La8IrSe4S3 [R-3m] by r2SCAN+rVV10 => ⟨V_Bader⟩(La) 22.8 Å3, ⟨V_Bader⟩(Ir) 34.3 Å3, ⟨V_Bader⟩(Se) 32.8 Å3, ⟨V_Bader⟩(S) 28.5 Å3
intermetallic Zr2Ta3Ir [P63/mmc, no. 194] by r2SCAN meta-GGA => ⟨V_Bader⟩(Zr) 15.5 Å3, ⟨V_Bader⟩(Ta) 19.7 Å3, ⟨V_Bader⟩(Ir) 25.9 Å3
intermetallic Ir2CuZn [C2/m, no. 12] by r2SCAN meta-GGA => ⟨V_Bader⟩(Ir) 16.4 Å3, ⟨V_Bader⟩(Cu) 10.7 Å3, ⟨V_Bader⟩(Zn) 10.4 Å3
Pt6Cu5Ge (platinum copper germanide) [Cmmm, no. 65] by r2SCAN meta-GGA => ⟨V_Bader⟩(Pt) 17.0 Å3, ⟨V_Bader⟩(Cu) 10.1 Å3, ⟨V_Bader⟩(Ge) 11.1 Å3
K3TlCr2O8 (potassium thallium chromium oxide) [P-3m1, no. 164] by r2SCAN meta-GGA => ⟨V_Bader⟩(K) 20.9 Å3, ⟨V_Bader⟩(Tl) 27.9 Å3, ⟨V_Bader⟩(Cr) 7.2 Å3, ⟨V_Bader⟩(O) 18.1 Å3
intermetallic Ca4MgRu [C2/c, no. 15] by r2SCAN meta-GGA => ⟨V_Bader⟩(Ca) 20.2 Å3, ⟨V_Bader⟩(Mg) 64.5 Å3, ⟨V_Bader⟩(Ru) 42.6 Å3
Ba2BiS3 [Immm] by r2SCAN+rVV10 => ⟨V_Bader⟩(Ba) 27.2 Å3, ⟨V_Bader⟩(Bi) 29.4 Å3, ⟨V_Bader⟩(S) 32.0 Å3
Li4Zn(NH2)6 [C2221] by r2SCAN meta-GGA => ⟨V_Bader⟩(Li) 3.2 Å3, ⟨V_Bader⟩(Zn) 12.5 Å3, ⟨V_Bader⟩(N) 18.3 Å3, ⟨V_Bader⟩(H) 4.4 Å3
La3NbO4Se2F2 [Pnma, no. 62] by r2SCAN meta-GGA => ⟨V_Bader⟩(La) 18.6 Å3, ⟨V_Bader⟩(Nb) 9.6 Å3, ⟨V_Bader⟩(O) 13.5 Å3, ⟨V_Bader⟩(Se) 31.4 Å3, ⟨V_Bader⟩(F) 12.1 Å3
intermetallic Ni4Cu4Ga [I4/mmm, no. 139] by r2SCAN meta-GGA => ⟨V_Bader⟩(Ni) 11.2 Å3, ⟨V_Bader⟩(Cu) 11.0 Å3, ⟨V_Bader⟩(Ga) 11.7 Å3
La2ScGa2 [C2/m] by r2SCAN meta-GGA => ⟨V_Bader⟩(La) 28.2 Å3, ⟨V_Bader⟩(Sc) 14.7 Å3, ⟨V_Bader⟩(Ga) 32.9 Å3
Ca4MgTa3N8 [R-3m] by r2SCAN meta-GGA => ⟨V_Bader⟩(Ca) 11.2 Å3, ⟨V_Bader⟩(Mg) 4.8 Å3, ⟨V_Bader⟩(Ta) 10.3 Å3, ⟨V_Bader⟩(N) 14.1 Å3
Cu3SiSeS3 [Cm, no. 8] by r2SCAN meta-GGA => ⟨V_Bader⟩(Cu) 13.5 Å3, ⟨V_Bader⟩(Si) 6.9 Å3, ⟨V_Bader⟩(Se) 26.8 Å3, ⟨V_Bader⟩(S) 23.6 Å3
Na2LiFeN2 (sodium lithium iron nitride) [Ibam, no. 72] by r2SCAN+rVV10 => ⟨V_Bader⟩(Na) 20.5 Å3, ⟨V_Bader⟩(Li) 2.8 Å3, ⟨V_Bader⟩(Fe) 9.4 Å3, ⟨V_Bader⟩(N) 20.7 Å3
Gd2YMg3Rh2Pd [Amm2] by r2SCAN meta-GGA => ⟨V_Bader⟩(Gd) 19.4 Å3, ⟨V_Bader⟩(Y) 16.9 Å3, ⟨V_Bader⟩(Mg) 7.7 Å3, ⟨V_Bader⟩(Rh) 35.5 Å3, ⟨V_Bader⟩(Pd) 40.1 Å3
Hf2NbAu [P4/mmm] by r2SCAN meta-GGA => ⟨V_Bader⟩(Hf) 16.2 Å3, ⟨V_Bader⟩(Nb) 20.7 Å3, ⟨V_Bader⟩(Au) 24.9 Å3
FeBeSi (iron beryllium silicide) [I4mm, no. 107] by r2SCAN meta-GGA => ⟨V_Bader⟩(Fe) 14.0 Å3, ⟨V_Bader⟩(Be) 1.9 Å3, ⟨V_Bader⟩(Si) 12.7 Å3
Ca2PtSn2 [C2/m] by r2SCAN meta-GGA => ⟨V_Bader⟩(Ca) 14.9 Å3, ⟨V_Bader⟩(Pt) 31.1 Å3, ⟨V_Bader⟩(Sn) 33.4 Å3
SrFeF4 (strontium iron fluoride) [I4/mcm, no. 140] by r2SCAN+U => ⟨V_Bader⟩(Sr) 16.0 Å3, ⟨V_Bader⟩(Fe) 11.9 Å3, ⟨V_Bader⟩(F) 15.0 Å3
Bi4In2S9 (bismuth indium sulfide) [P-3c1, no. 165] by r2SCAN+rVV10 => ⟨V_Bader⟩(Bi) 22.4 Å3, ⟨V_Bader⟩(In) 15.7 Å3, ⟨V_Bader⟩(S) 29.0 Å3
Y3Ag2Si3 [Cmcm] by r2SCAN meta-GGA => ⟨V_Bader⟩(Y) 16.9 Å3, ⟨V_Bader⟩(Ag) 21.3 Å3, ⟨V_Bader⟩(Si) 23.6 Å3
intermetallic Y6MnGa2 [P-62m, no. 189] by r2SCAN meta-GGA => ⟨V_Bader⟩(Y) 21.0 Å3, ⟨V_Bader⟩(Mn) 39.3 Å3, ⟨V_Bader⟩(Ga) 38.5 Å3
C12H16Fe2N4O2S2 [Cc, no. 9] by r2SCAN+rVV10 => ⟨V_Bader⟩(N) 18.1 Å3, ⟨V_Bader⟩(H) 6.5 Å3, ⟨V_Bader⟩(Fe) 9.6 Å3, ⟨V_Bader⟩(C) 10.1 Å3, ⟨V_Bader⟩(O) 19.8 Å3, ⟨V_Bader⟩(S) 23.3 Å3
intermetallic VCrAl [C2/m, no. 12] by r2SCAN meta-GGA => ⟨V_Bader⟩(V) 12.8 Å3, ⟨V_Bader⟩(Cr) 15.3 Å3, ⟨V_Bader⟩(Al) 14.3 Å3
barium pyroarsenate (Ba2As2O7) [P-1, no. 2] by r2SCAN meta-GGA => ⟨V_Bader⟩(Ba) 24.5 Å3, ⟨V_Bader⟩(As) 8.1 Å3, ⟨V_Bader⟩(O) 16.8 Å3
intermetallic LaAuIn3 [I4mm, no. 107] by r2SCAN meta-GGA => ⟨V_Bader⟩(La) 25.5 Å3, ⟨V_Bader⟩(Au) 28.0 Å3, ⟨V_Bader⟩(In) 24.6 Å3
Sr6ScCr(BO3)6 [R-3] by r2SCAN+U => ⟨V_Bader⟩(Sr) 16.1 Å3, ⟨V_Bader⟩(Sc) 8.4 Å3, ⟨V_Bader⟩(Cr) 7.6 Å3, ⟨V_Bader⟩(B) 1.5 Å3, ⟨V_Bader⟩(O) 14.4 Å3
K2TeO2F4 [I4/m, no. 87] by r2SCAN meta-GGA => ⟨V_Bader⟩(K) 20.1 Å3, ⟨V_Bader⟩(Te) 8.4 Å3, ⟨V_Bader⟩(O) 18.4 Å3, ⟨V_Bader⟩(F) 16.1 Å3
Pt12ZnIn3 [P4/mmm] by r2SCAN meta-GGA => ⟨V_Bader⟩(Pt) 17.1 Å3, ⟨V_Bader⟩(Zn) 9.8 Å3, ⟨V_Bader⟩(In) 12.7 Å3
BaSr2CaPt [P4/mmm] by r2SCAN meta-GGA => ⟨V_Bader⟩(Ba) 37.6 Å3, ⟨V_Bader⟩(Sr) 29.8 Å3, ⟨V_Bader⟩(Ca) 79.9 Å3, ⟨V_Bader⟩(Pt) 49.2 Å3
LaCu2Al9 [I41/amd] by r2SCAN meta-GGA => ⟨V_Bader⟩(La) 22.9 Å3, ⟨V_Bader⟩(Cu) 20.4 Å3, ⟨V_Bader⟩(Al) 15.3 Å3
La3PuO6 (lanthanum plutonium oxide) [R-3, no. 148] by r2SCAN+U => ⟨V_Bader⟩(La) 20.2 Å3, ⟨V_Bader⟩(Pu) 18.9 Å3, ⟨V_Bader⟩(O) 16.9 Å3